First-principles data

PBEsol predicts that a neutral F vacancy (V_F) (next to 2 Ag) in AgBi2F8 [C2/m] (33-atom cell) has a density of states within about 0.4 eV of the Fermi energy of 0.167 states/eV per atom.
optB88-vdW gives Bi incorporated on the Sb sublattice (Bi_Sb) in TiV5Sb2 [P-4m2] (1 in 8) a density of states within about 0.4 eV of the Fermi energy of 1.158 states/eV per atom.
LDA predicts that Co incorporated on the Ni sublattice (Co_Ni) in ordered Hf0.5Ti0.5Ni2 [F-43m] (1 in 16) has a density of states within about 0.4 eV of the Fermi energy of 1.159 states/eV per atom.
PBEsol predicts that a neutral F vacancy (V_F) (2-fold site) in BaAg2IrF8 [P2/m] (36-atom cell) has a density of states within about 0.4 eV of the Fermi energy of 0.469 states/eV per atom, a spin polarization near EF of -31.33 %, a net spin magnetisation per cell of 1.996 Bohr magnetons and a maximum atom-resolved spin moment of 0.427 Bohr magnetons.
r2SCAN+SOC predicts that neutral Al on the La site (Al_La) in La3AlO [Pm-3m] (40-atom cell) has a density of states within about 0.4 eV of the Fermi energy of 0.658 states/eV per atom.
SOGGA gives Sc6Sn2S [P-3m1] a density of states within about 0.4 eV of the Fermi energy of 1.039 states/eV per atom.
PBEsol predicts that a neutral B interstitial defect (B_i) in Fe3C [P6322] (24-atom cell) has a density of states within about 0.4 eV of the Fermi energy of 0.849 states/eV per atom, a spin polarization near EF of -27.37 %, a net spin magnetisation per cell of 30.29 Bohr magnetons and a maximum atom-resolved spin moment of 1.884 Bohr magnetons.
PBEsol+SOC gives Na2PdNiO4 [P2/m] a density of states within about 0.4 eV of the Fermi energy of 0.342 states/eV per atom, a maximum atom-resolved spin moment of 1.439 Bohr magnetons and a largest absolute orbital contribution to an atom's magnetic moment of 0.115 Bohr magnetons.